First-principles data

DFT-r2SCAN run on Mn3Al2Si3 in P-1, (010) surface, ending in Si over MnAl2 finished: surface energy = 1.56 J/m²
DFT-r2SCAN run on In2OY4 in P21/m, (010) surface, outermost layer half a plane of Y, subsurface Y2In2O finished: surface energy = 1.08 J/m²
r²SCAN+U run on O4ScW in Cmmm, (111) surface, outermost layer 2 O, subsurface ScW finished: surface energy = 1.30 J/m²
r²SCAN+rVV10 run on OSeTe in P21/m, (100) surface, outermost layer Se, subsurface O finished: surface energy = 0.25 J/m²
DFT-r2SCAN run on Ni8Pd in I4/mmm, (301) surface, outermost layer Ni8Pd, subsurface Ni8Pd finished: surface energy = 1.97 J/m²
DFT-r2SCAN run on MgRh3Sr3 in Cmcm, (010) surface, outermost layer 2 Sr, subsurface Rh finished: surface energy = 0.70 J/m²
DFT-r2SCAN run on Cs3(B12H12)Cl in R-3m, (10-11) surface, ending in half a plane of Cs2Cl over H finished: surface energy = 0.27 J/m²
DFT-r2SCAN run on AlCu7 in Fm-3m, (110) surface, outermost layer half a plane of Cu, subsurface Cu3Al finished: surface energy = 1.80 J/m²
DFT-r2SCAN run on NO2Zr6 in Pnnm, (011) surface, outermost layer Zr2O, subsurface Zr2N finished: surface energy = 1.73 J/m²
DFT-r2SCAN run on MgO4Zn3 in Pmn21, (110) surface, outermost layer ZnO, subsurface ZnO, ZnO and MgO finished: surface energy = 1.19 J/m²
r²SCAN+U run on BaMgMnF7 in P21/c, (10-3) surface, ending in half a plane of BaMgMnF7 over BaMgMnF7 and BaMgMnF7 finished: surface energy = 0.60 J/m²
DFT-r2SCAN run on NiSi2 in Cmce, (201) surface, outermost layer Si, subsurface Ni2Si2 finished: surface energy = 1.14 J/m²
DFT-r2SCAN run on Hf6N5 in C2/m, (10-1) surface, outermost layer Hf6N5, subsurface Hf6N5 finished: surface energy = 1.67 J/m²
r²SCAN+rVV10 run on LaSe2 in P4/nmm, (001) surface, outermost layer Se, subsurface La finished: surface energy = 0.61 J/m²
r²SCAN+U run on γ-CoV2O6 in P-1, (110) surface, ending in O over half a plane of O, O, V and V2O2 finished: surface energy = 0.51 J/m²
DFT-r2SCAN run on Sr2LaSbO6 in P21/c, (010) surface, ending in O over O and SrO finished: surface energy = 1.09 J/m²
r²SCAN+rVV10 run on Cd2SeTe in I-42d, (102) surface, outermost layer Cd, subsurface Cd2Te2Se2 finished: surface energy = 0.41 J/m²
r²SCAN+rVV10 run on SSe2Sr3 in P-3m1, (10-12) surface, outermost layer SSe2Sr3, subsurface SSe2Sr3 finished: surface energy = 0.53 J/m²
r²SCAN+U run on O4TiV in P21/c, (010) surface, outermost layer 2 O, subsurface TiV finished: surface energy = 0.92 J/m²
DFT-r2SCAN run on Sc3Te in Cmcm, (021) surface, outermost layer Sc, subsurface ScTe finished: surface energy = 1.01 J/m²
DFT-r2SCAN run on Ba2NbO4 in I4/mmm, (103) surface, outermost layer half a plane of O, subsurface O and Ba finished: surface energy = 0.97 J/m²
DFT-r2SCAN run on MgRh2Sc3 in P4/mmm, (101) surface, outermost layer Rh, subsurface Sc finished: surface energy = 1.70 J/m²
r²SCAN+rVV10 run on AgSb3Sn2 in Cc, (010) surface, outermost layer half a plane of Sn2Sb2, subsurface AgSnSb2 finished: surface energy = 0.65 J/m²
DFT-r2SCAN run on IrSbSm in Pnma, (001) surface, outermost layer IrSb, subsurface Sm finished: surface energy = 1.34 J/m²